Simulation summary

monoclinic Sn₆TeSe₅ (C2/m) by r²SCAN+rVV10 -> nearest neighbours (Sn–Se) 2.93 Å, nearest neighbours (Sn–Te) 3.10 Å